crystal & case & functional & remark & result \\
\hline
gaseous MoO2Cl2(OH2) & name: aquadichlorodioxomolybdenum & binary-encounter-Bethe (BEB) theory on Hartree-Fock orbitals with an ωB97M-V threshold & not checked against measurements & total electron-impact ionization cross section Q_ion(12 eV) 0.0316 Å² \\
gaseous RuCl2 & name: ruthenium dichloride & binary-encounter-Bethe (BEB) theory on Hartree-Fock orbitals with an ωB97M-V threshold & not checked against measurements & total electron-impact ionization cross section Q_ion(12 eV) 0.0987 Å² \\
gaseous CF3CH2 & name: 2,2,2-trifluoroethyl radical & binary-encounter-Bethe (BEB) theory on G0W0 levels//ωB97X-D3(BJ) & not checked against measurements & total electron-impact ionization cross section Q_ion(12 eV) 0.0580 Å²; total electron-impact ionization cross section Q_ion(15 eV) 0.215 Å²; total electron-impact ionization cross section Q_ion(20 eV) 1.14 Å²; total electron-impact ionization cross section Q_ion(30 eV) 3.43 Å²; total electron-impact ionization cross section Q_ion(50 eV) 5.97 Å²; total electron-impact ionization cross section Q_ion(70 eV) 7.01 Å² \\
gaseous HfCl3(OH) & name: trichloro(hydroxo)hafnium & binary-encounter-Bethe (BEB) theory on G0W0 levels//ωB97X-D3(BJ) & not checked against measurements & total electron-impact ionization cross section Q_ion(12 eV) 0.0169 Å²; total electron-impact ionization cross section Q_ion(15 eV) 2.02 Å²; total electron-impact ionization cross section Q_ion(20 eV) 5.96 Å²; total electron-impact ionization cross section Q_ion(30 eV) 11.1 Å²; total electron-impact ionization cross section Q_ion(50 eV) 15.1 Å²; total electron-impact ionization cross section Q_ion(70 eV) 15.9 Å² \\
gaseous NbCl4(OiPr) & name: tetrachloro(isopropoxo)niobium & binary-encounter-Bethe (BEB) theory on G0W0 levels//ωB97X-D3(BJ) & not checked against measurements & total electron-impact ionization cross section Q_ion(12 eV) 0.456 Å²; total electron-impact ionization cross section Q_ion(15 eV) 3.62 Å²; total electron-impact ionization cross section Q_ion(20 eV) 10.3 Å²; total electron-impact ionization cross section Q_ion(30 eV) 19.5 Å²; total electron-impact ionization cross section Q_ion(50 eV) 26.8 Å²; total electron-impact ionization cross section Q_ion(70 eV) 28.2 Å² \\
gaseous AlF2I & name: difluoroiodoaluminium & binary-encounter-Bethe (BEB) theory on G0W0 levels//ωB97X-D3(BJ) & not checked against measurements & total electron-impact ionization cross section Q_ion(12 eV) 0.370 Å²; total electron-impact ionization cross section Q_ion(15 eV) 1.51 Å²; total electron-impact ionization cross section Q_ion(20 eV) 3.62 Å²; total electron-impact ionization cross section Q_ion(30 eV) 6.60 Å²; total electron-impact ionization cross section Q_ion(50 eV) 8.88 Å²; total electron-impact ionization cross section Q_ion(70 eV) 9.35 Å² \\
gaseous SbH2F & name: fluorodihydridoantimony & binary-encounter-Bethe (BEB) theory on G0W0 levels//ωB97X-D3(BJ) & not checked against measurements & total electron-impact ionization cross section Q_ion(12 eV) 0.251 Å²; total electron-impact ionization cross section Q_ion(15 eV) 0.926 Å²; total electron-impact ionization cross section Q_ion(20 eV) 2.34 Å²; total electron-impact ionization cross section Q_ion(30 eV) 4.33 Å²; total electron-impact ionization cross section Q_ion(50 eV) 5.84 Å²; total electron-impact ionization cross section Q_ion(70 eV) 6.15 Å² \\